Crystal; Space group; Functional; Result
Bi3O4At; P4/mmm; r²SCAN; electron effective mass 0.19 electron masses
CaSnN2; R-3m; r²SCAN; "shear modulus 103 GPa; Young's modulus 255 GPa; Poisson ratio 0.23; density 5.94 g/cm³; hydrostatic bulk modulus 158 GPa; universal anisotropy index 0.20"
NaBa4Al2B8O18Cl3; P42nm; r²SCAN; hole mass (along c) 0.51 m_e
C10H15NO2S; P21; r2SCAN+rVV10; "elastic constant (C11) 19.6 GPa; elastic constant (C12) 7.1 GPa; elastic constant (C13) 6.2 GPa; elastic constant (C22) 17.4 GPa; elastic constant (C23) 7.0 GPa; elastic constant (C33) 26.3 GPa"
Nb4C3S; P63/mmc; r²SCAN; states at the Fermi level 0.34 per eV per atom
Sr6Bi2SbN; P21/c; r2SCAN+rVV10; "theoretical least direct gap 0.81 eV; theoretical band gap with spin-orbit coupling 0.64 eV"
HoCd2; P6/mmm; r²SCAN; volume 24 Å³ per atom
Ca3PtSn3; C2/m; r²SCAN; "plasma frequency 2.94 eV; rms Fermi velocity 5.54 ×10⁵ m/s; resistivity times mean free path 33.5 ×10⁻¹⁶ Ω m²; lowest plasma frequency 1.93 eV; highest plasma frequency 4.09 eV; resistivity times mean free path along best axis 18.2 ×10⁻¹⁶ Ω m²"
AgMg5O6; C2/m; r²SCAN; "mean Bader charge (Ag) 0.85 e; mean Bader charge (Mg) 1.75 e; mean Bader charge (O) -1.60 e"
LaMnAl11; C2/m; r²SCAN; resistivity times mean free path along worst axis 24.7 ×10⁻¹⁶ Ω m²
C13H17NO3; Cc; HSE; "theoretical least direct gap 5.17 eV; theoretical band gap with spin-orbit coupling 5.17 eV"
YAu11In; C2/m; r²SCAN; formation energy -0.2 eV per atom
Ag3Au4Zn4; P-1; r²SCAN; states at the Fermi level 0.24 per eV per atom
C8H10N8O2; P21/c; r2SCAN+rVV10 shifted to the HSE06 gap; "refractive index at long wavelengths 1.83; electronic permittivity 3.37; refractive index at 589 nm 1.91; birefringence at long wavelengths 0.550; birefringence at 589 nm 0.646; Abbe number 14"
trivanadium tetrasulfide (V3S4); C2/m; r²SCAN; "interband ε2 (0.5 eV) 7.5; interband ε2 (0.75 eV) 4.8; interband ε2 (1 eV) 9.0; interband ε2 (1.25 eV) 12; interband ε2 (1.5 eV) 11; interband ε2 (2 eV) 8.5"
Ti3Sb; Pmmn; r²SCAN; "electrons per atom (filled shells, Ti 3d) 3.0; band centre from the Fermi level (filled shells, Ti 3d) -1.49 eV; electrons per atom (filled shells, Sb 5s) 1.5; band centre from the Fermi level (filled shells, Sb 5s) -10.80 eV; electrons per atom (filled shells, Sb 5p) 3.8; band centre from the Fermi level (filled shells, Sb 5p) -4.30 eV"